| crystal | space group | case | functional | remark | result |
|---|---|---|---|---|---|
| Ru<sub>2</sub>Al<sub>3</sub> | I4/mmm, #139 | Ru randomly substituted for Al, c = 12.0/100 per lattice site, or 20% relative to Al sites only | r²SCAN on PBEsol geometries | run without spin, though such a defect may be magnetic; a cell changed shape, which a film might not allow | approximate Al share of the projected DOS at the Fermi level 1 %; approximate Ru share of the projected DOS at the Fermi level 99 % |
| amorphous InGaZnO_x (In/Ga/Zn molar ratio 5/1/6) | - | O atom (bonded to 4 Zn; 2.75 Å from the defect) at interstitial H (charge -1; as H on metal; nearest metals Zn at 1.7 Å, Zn at 1.8 Å, Zn at 2.7 Å, Zn at 3.1 Å and Zn at 3.2 Å) | LAK on r²SCAN geometries | such values missed their lab check; a learned potential made the glass; usually not the lowest form at this charge | ¹⁷O NMR quadrupolar coupling parameter C_Q 1.20 MHz |
| C | Fd-3m, #227 | O<sub>i</sub> defect, neutral, defect concentration 1 × 10²⁰ cm⁻³ | r²SCAN + T-matrix and Boltzmann transport | this method missed its lab check; rough, as an atom is too loosely held to be harmonic | mean defect-induced phonon scattering rate at 4 THz 96 ns⁻¹; mean defect-induced phonon scattering rate at 6 THz 0.84 ns⁻¹; mean defect-induced phonon scattering rate at 8 THz 2.5 ns⁻¹; mean defect-induced phonon scattering rate at 12 THz 48 ns⁻¹; mean defect-induced phonon scattering rate at 16 THz 72 ns⁻¹; mean defect-induced phonon scattering rate at 24 THz 83 ns⁻¹ |
| titanium-doped β-Ga<sub>2</sub>O<sub>3</sub> (C2/m) at a doping level of 9.5×10²⁰ cm⁻³ (2.5% of the gallium sites) | - | charge-neutral periodic doping, site bonded to 6 oxygen atoms, cell fixed to the undoped r2SCAN lattice, no spin-orbit interaction | LAK on r²SCAN geometries | not checked against measurements; dopant states pin the Fermi level, so the carrier count is an estimate | rigid-band Fermi level above the CBM of the pristine host at the same electron density 0.123 eV; D(E<sub>F</sub>) for rigid bands of the pure host at matched electron density 3.6e+20 per eV per cm³ |